Task: estimate the r2SCAN result for InBAlAs3(100) surface (Imm2, no. 44) (3.8 Å thick).
Answer: E_vac − E_VBM 4.69 eV

Q: What does r²SCAN+rVV10 give for a (110) slab of Cs2SiF6 (cesium hexafluorosilicate) (Fm-3m, no. 225) (6.3 Å thick)?
A: The E_vac − E_VBM is 8.17 eV.

Task: estimate the HSE06 result for the (100) surface of In2GaSb3 (I-4m2) (9.2 Å film).
Answer: E_vac − E_VBM 4.92 eV

Task: estimate the PBE result for a neutral vacancy on the Te sublattice (V_Te) (6-fold site) in a sheet of GeBi2Se2Te2 (cell size N_atoms = 28) (remark: doubtful).
Answer: E_vac − E_VBM 5.14 eV

Q: What does LDA give for Tl2BiSbSe4(010) surface (C2/m, no. 12) (4.2 Å thick)?
A: The E_vac − E_VBM is 5.00 eV.

Q: What does LDA give for the (100) surface of SiSn (Pmma) (4.1 Å film, hydrogen-capped)?
A: The E_vac − E_VBM is 5.05 eV.

Task: estimate the vdW-DF result for an isolated sheet of InGaS2 (R3m, no. 160) (1 monolayer) (remark: doubtful).
Answer: E_vac − E_VBM 6.62 eV

Q: What does r²SCAN+rVV10 give for MgZnO2(11-20) surface (P3m1, no. 156) (4.9 Å thick)?
A: The E_vac − E_VBM is 5.94 eV.